* wurtzite GaN [P63mc], Zr migration by the vacancy mechanism, path: the lowest for long-range travel, on Ga's site, paired with a vacancy of Ga, charge -2: r2SCAN (remark: a rival form or path lies close; not checked against measurements) lowest principal value of the saddle's elastic dipole less the ground state's orientation average (positive if it expands the crystal) -3.3 eV, middle principal value of the saddle's elastic dipole less the ground state's orientation average (positive if it expands the crystal) 1.1 eV, highest principal value of the saddle's elastic dipole less the ground state's orientation average (positive if it expands the crystal) 15.3 eV
* 4H-silicon carbide [P6$_3$mc], diffusion of interstitial helium, path: the lowest for long-range travel within one plane, charge 0: HSE06 (remark: a rival form or path lies close; not checked against measurements) lowest principal value of the saddle's elastic dipole less the ground state's orientation average (positive if it expands the crystal) -4.8 eV, middle principal value of the saddle's elastic dipole less the ground state's orientation average (positive if it expands the crystal) 5.6 eV, highest principal value of the saddle's elastic dipole less the ground state's orientation average (positive if it expands the crystal) 8.7 eV